Calculated properties

gaseous GaCl2(OtBu)⁺, doublet, cation of: (tert-butoxo)dichlorogallium / ωB97X-D3(BJ) / Hirshfeld charge of the gallium atom: 0.64 e / Hirshfeld charge q(Cl) per atom: -0.08 e / Hirshfeld charge q(OtBu): 0.52 e / Hirshfeld N_α − N_β for the Ga atom: 0.01 / Hirshfeld spin population on each Cl atom: 0.01 / Hirshfeld spin on the OC(CH3)3 fragment: 0.97
gaseous GaCl3(OMe2)⁻, doublet, in loosely held pieces, anion of: trichloro(dimethyl ether)gallium / ωB97X-D3(BJ) / Hirshfeld charge of the gallium atom: 0.16 e / Hirshfeld charge q(Cl) per atom: -0.35 e / Hirshfeld N_α − N_β for the Ga atom: 0.69 / Hirshfeld spin population on each Cl atom: 0.10